Computed values

Q: What does DFT (r2SCAN) give for BaLa2F8 [C2/m]?
A: The electron density of states mass is 44 m_e, the effective density of conduction states at 300 K is 7.2e+21 per cm³, the distance to the next conduction band is 0.00 eV, the hole mass is 6.6 m_e, the hole density of states mass is 6.4 m_e and the effective density of valence states at 300 K is 4.1e+20 per cm³.

Task: estimate the r2SCAN+rVV10 result for K<sub>6</sub>Po<sub>2</sub>O [P-3m1].
Answer: electron density of states mass 0.25 m_e, effective density of conduction states at 300 K 3.2e+18 per cm³, distance to the next conduction band 2.16 eV, hole mass 3.3 m_e, hole density of states mass 4.3 m_e and effective density of valence states at 300 K 2.2e+20 per cm³

Task: estimate the r2SCAN+rVV10 result for the rubidium lanthanum actinium telluride Rb<sub>3</sub>La<sub>2</sub>AcTe<sub>6</sub> [C2/m].
Answer: electron density of states mass 1.4 m_e, effective density of conduction states at 300 K 4.1e+19 per cm³, distance to the next conduction band 0.17 eV, hole mass 0.84 m_e, hole density of states mass 1.5 m_e and effective density of valence states at 300 K 4.7e+19 per cm³

Task: estimate the r2SCAN+rVV10 result for RbK₂Tl₃I₆ [C2/m, No. 12].
Answer: electron density of states mass 0.49 m_e, effective density of conduction states at 300 K 8.6e+18 per cm³, distance to the next conduction band 0.30 eV, hole mass 1.9 m_e, hole density of states mass 1.9 m_e and effective density of valence states at 300 K 6.6e+19 per cm³

Task: estimate the DFT (r2SCAN) result for cubic RbCaF<sub>3</sub>.
Answer: electron density of states mass 0.51 m_e, effective density of conduction states at 300 K 9.2e+18 per cm³, distance to the next conduction band 2.18 eV, hole mass 5.2 m_e, hole density of states mass 17 m_e and effective density of valence states at 300 K 1.8e+21 per cm³

Q: What does r2SCAN+U give for Ba<sub>2</sub>Ni<sub>3</sub>Fe<sub>8</sub>Sb<sub>2</sub>O<sub>22</sub> [C2/m]?
A: The electron density of states mass is 2.0 m_e, the effective density of conduction states at 300 K is 6.9e+19 per cm³, the distance to the next conduction band of its spin is 0.01 eV, the distance to the conduction bottom of the other spin is 0.62 eV, the hole mass is 1.6 m_e and the hole density of states mass is 2.2 m_e.

Q: What does DFT (r2SCAN) give for RbMnNpO6 [P312]?
A: The electron density of states mass is 19 m_e, the effective density of conduction states at 300 K is 2.1e+21 per cm³, the distance to the next conduction band of its spin is 0.03 eV, the hole mass is 7.3 m_e, the hole density of states mass is 12 m_e and the effective density of valence states at 300 K is 1e+21 per cm³.

Q: What does r2SCAN+U give for the lithium molybdenum oxide Li<sub>5</sub>MoO<sub>5</sub> [C2/m]?
A: The electron density of states mass is 3.8 m_e, the effective density of conduction states at 300 K is 1.8e+20 per cm³, the distance to the next conduction band of its spin is 0.44 eV, the hole mass is 10 m_e, the hole density of states mass is 15 m_e and the effective density of valence states at 300 K is 1.5e+21 per cm³.

Q: What does DFT (r2SCAN) give for Fr<sub>2</sub>RbCmF<sub>6</sub> [Fm-3m]?
A: The electron density of states mass is 0.27 m_e, the effective density of conduction states at 300 K is 3.5e+18 per cm³, the distance to the next conduction band of its spin is 1.95 eV, the distance to the conduction bottom of the other spin is 0.10 eV, the hole mass is 32 m_e and the hole density of states mass is 34 m_e.

Task: estimate the r2SCAN+rVV10 result for the lanthanum gold selenide LaAuSe<sub>2</sub> [Pbcm].
Answer: electron density of states mass 0.84 m_e, effective density of conduction states at 300 K 1.9e+19 per cm³, distance to the next conduction band 0.00 eV, hole mass 0.98 m_e, hole density of states mass 1.4 m_e and effective density of valence states at 300 K 3.9e+19 per cm³

Task: estimate the DFT (r2SCAN) result for the ruthenium silicide RuSi<sub>64</sub> [P-43m].
Answer: electron density of states mass 0.73 m_e, effective density of conduction states at 300 K 1.6e+19 per cm³, distance to the next conduction band of its spin 0.10 eV, hole mass 1.2 m_e, hole density of states mass 1.4 m_e and effective density of valence states at 300 K 4.2e+19 per cm³

Task: estimate the DFT (r2SCAN) result for the lithium palladium hydride Li<sub>2</sub>PdH<sub>4</sub> [I4/mmm].
Answer: electron density of states mass 0.58 m_e, effective density of conduction states at 300 K 1.1e+19 per cm³, hole mass 1.4 m_e, hole density of states mass 3.6 m_e, effective density of valence states at 300 K 1.7e+20 per cm³ and distance to the next valence band 0.47 eV

Task: estimate the r2SCAN+rVV10 result for Mg5MnSb4 [P3m1].
Answer: electron density of states mass 0.83 m_e, effective density of conduction states at 300 K 1.9e+19 per cm³, distance to the next conduction band of its spin 0.13 eV, hole mass 0.51 m_e, hole density of states mass 1.0 m_e and effective density of valence states at 300 K 2.7e+19 per cm³

Task: estimate the DFT (r2SCAN) result for B2O3 [P212121].
Answer: electron density of states mass 0.96 m_e, effective density of conduction states at 300 K 2.4e+19 per cm³, distance to the next conduction band 0.03 eV, hole mass 5.4 m_e, hole density of states mass 12 m_e and effective density of valence states at 300 K 9.8e+20 per cm³

Q: What does DFT (r2SCAN) give for the cesium tungsten fluoride CsWF<sub>7</sub> [Pa-3]?
A: The electron density of states mass is 40 m_e, the effective density of conduction states at 300 K is 6.4e+21 per cm³, the distance to the next conduction band is 0.00 eV and the distance to the next valence band is 0.00 eV.

Q: What does DFT (r2SCAN) give for calcite LuBO3 [R-3c]?
A: The electron density of states mass is 0.48 m_e, the effective density of conduction states at 300 K is 8.3e+18 per cm³, the distance to the next conduction band is 1.18 eV, the hole mass is 1.6 m_e, the hole density of states mass is 3.5 m_e and the effective density of valence states at 300 K is 1.6e+20 per cm³.

Q: What does r2SCAN+U give for FeP<sub>4</sub>O<sub>12</sub> [C2/c]?
A: The electron density of states mass is 3.4 m_e, the effective density of conduction states at 300 K is 1.6e+20 per cm³, the distance to the next conduction band of its spin is 0.00 eV, the hole mass is 1.6 m_e, the hole density of states mass is 6.4 m_e and the effective density of valence states at 300 K is 4e+20 per cm³.

Task: estimate the r2SCAN+rVV10 result for 1T-HfS<sub>2</sub>.
Answer: electron density of states mass 2.2 m_e, effective density of conduction states at 300 K 8e+19 per cm³, distance to the next conduction band 2.72 eV, hole mass 0.79 m_e, hole density of states mass 2.9 m_e and effective density of valence states at 300 K 1.2e+20 per cm³

Task: estimate the DFT (r2SCAN) result for the magnesium tin germanide Mg<sub>6</sub>Sn<sub>2</sub>Ge [P-3m1].
Answer: electron density of states mass 0.90 m_e, effective density of conduction states at 300 K 2.2e+19 per cm³, distance to the next conduction band 0.07 eV, hole mass 0.30 m_e, hole density of states mass 0.92 m_e and effective density of valence states at 300 K 2.2e+19 per cm³

Q: What does r2SCAN+U+rVV10 give for the sodium thallium manganese chloride NaTlMnCl<sub>4</sub> [P2<sub>1</sub>/m]?
A: The electron density of states mass is 2.0 m_e, the effective density of conduction states at 300 K is 7.1e+19 per cm³, the distance to the next conduction band of its spin is 0.04 eV, the hole mass is 2.6 m_e, the hole density of states mass is 5.8 m_e and the effective density of valence states at 300 K is 3.5e+20 per cm³.

Q: What does r2SCAN+rVV10 give for Na3Ag3CdBr8 [R-3m]?
A: The electron density of states mass is 0.31 m_e, the effective density of conduction states at 300 K is 4.3e+18 per cm³, the distance to the next conduction band is 0.77 eV, the hole mass is 3.2 m_e, the hole density of states mass is 8.7 m_e and the effective density of valence states at 300 K is 6.5e+20 per cm³.

Q: What does r2SCAN+U give for Na<sub>2</sub>Ni<sub>2</sub>B<sub>12</sub>O<sub>21</sub> [C2/c]?
A: The electron density of states mass is 25 m_e, the effective density of conduction states at 300 K is 3.2e+21 per cm³, the distance to the next conduction band of its spin is 0.00 eV, the hole mass is 27 m_e, the hole density of states mass is 10 m_e and the effective density of valence states at 300 K is 8.1e+20 per cm³.

Q: What does r2SCAN+U give for CaCr(CO<sub>3</sub>)<sub>2</sub> [P-1]?
A: The electron density of states mass is 6.5 m_e, the effective density of conduction states at 300 K is 4.2e+20 per cm³, the distance to the next conduction band of its spin is 1.05 eV, the hole density of states mass is 29 m_e, the effective density of valence states at 300 K is 3.9e+21 per cm³ and the distance to the next valence band of its spin is 0.93 eV.

Task: estimate the r2SCAN+U result for the titanium fluoride TiF<sub>3</sub> [Cmmm].
Answer: electron density of states mass 3.0 m_e, effective density of conduction states at 300 K 1.3e+20 per cm³, distance to the next conduction band of its spin 0.02 eV, hole mass 11 m_e, hole density of states mass 10 m_e and effective density of valence states at 300 K 8.1e+20 per cm³

Task: estimate the r2SCAN+U result for MgVP2O7 [C2].
Answer: electron density of states mass 0.57 m_e, effective density of conduction states at 300 K 1.1e+19 per cm³, distance to the next conduction band of its spin 0.33 eV, hole density of states mass 29 m_e, effective density of valence states at 300 K 4e+21 per cm³ and distance to the next valence band of its spin 0.01 eV

Task: estimate the DFT (r2SCAN) result for the lanthanum zinc fluoride LaZnF<sub>5</sub> [C2/c].
Answer: electron density of states mass 0.95 m_e, effective density of conduction states at 300 K 2.3e+19 per cm³, distance to the next conduction band 0.08 eV, hole mass 1.6 m_e, hole density of states mass 5.1 m_e and effective density of valence states at 300 K 2.9e+20 per cm³

Task: estimate the r2SCAN+rVV10 result for C<sub>6</sub>H<sub>20</sub>Cl<sub>4</sub>N<sub>4</sub> [C2/m].
Answer: electron density of states mass 4.3 m_e, effective density of conduction states at 300 K 2.3e+20 per cm³, distance to the next conduction band 1.33 eV, hole mass 6.2 m_e, hole density of states mass 12 m_e and effective density of valence states at 300 K 9.8e+20 per cm³

Q: What does r2SCAN+rVV10 give for CsTbS2 [P63/mmc]?
A: The electron density of states mass is 1.2 m_e, the effective density of conduction states at 300 K is 3.2e+19 per cm³, the distance to the next conduction band is 0.32 eV, the hole mass is 1.3 m_e, the hole density of states mass is 3.7 m_e and the effective density of valence states at 300 K is 1.8e+20 per cm³.

Task: estimate the DFT (r2SCAN) result for the samarium sulfide Sm<sub>10</sub>S<sub>19</sub> [P4<sub>2</sub>/n].
Answer: electron density of states mass 0.41 m_e, effective density of conduction states at 300 K 6.6e+18 per cm³, distance to the next conduction band 0.26 eV, hole mass 1.9 m_e, hole density of states mass 4.3 m_e and effective density of valence states at 300 K 2.2e+20 per cm³

Q: What does r2SCAN+rVV10 give for PaBrCl4 [Pnnm]?
A: The electron density of states mass is 40 m_e, the effective density of conduction states at 300 K is 6.3e+21 per cm³, the distance to the next conduction band is 0.00 eV, the hole mass is 5.1 m_e, the hole density of states mass is 7.1 m_e and the effective density of valence states at 300 K is 4.7e+20 per cm³.

Task: estimate the r2SCAN+U result for Rb2MnF6 [P63mc].
Answer: electron density of states mass 17 m_e, effective density of conduction states at 300 K 1.8e+21 per cm³, distance to the next conduction band of its spin 0.00 eV, distance to the conduction bottom of the other spin 0.66 eV, hole mass 44 m_e and hole density of states mass 33 m_e

Task: estimate the DFT (r2SCAN) result for the zinc manganese selenide ZnMnSe<sub>2</sub> [R3m].
Answer: electron density of states mass 0.20 m_e, effective density of conduction states at 300 K 2.2e+18 per cm³, distance to the next conduction band of its spin 0.33 eV, hole mass 0.82 m_e, hole density of states mass 1.6 m_e and effective density of valence states at 300 K 4.9e+19 per cm³